| crystal | space group | case | functional | ionization potential [eV] |
|---|---|---|---|---|
| ScInN2 | I41/amd | (001) surface, 4.5 Å film | DFT (PBEsol) | 3.84 |